DD-RSH-CAM gives Br on Sb's site in Al2SbAs (space group P-4m2) (an ordered alloy) a d$_{NN}$(Br–Al) at q = 0 of 2.45 Å and a displacement of Br from the lattice site in charge state 0 of 0.96 Å.
HSE06 hybrid DFT predicts that Br on N's site in YAl3N4 (space group Cm) (an ordered alloy, on the 2a site with 4 Al neighbours at a mean 2.02 Å) has a d$_{NN}$(Br–Al) at q = +2 of 2.50 Å, a displacement of Br from the lattice site in charge state +2 of 0.10 Å, a d$_{NN}$(Br–Al) at q = 0 of 2.63 Å and a displacement of Br from the lattice site in charge state 0 of 0.09 Å.
HSE06 hybrid DFT gives Br on As's site in In3AlAs4 (space group P-43m) (an ordered alloy) a d$_{NN}$(Br–Al) at q = +2 of 2.67 Å and a displacement of Br from the lattice site in charge state +2 of 0.06 Å.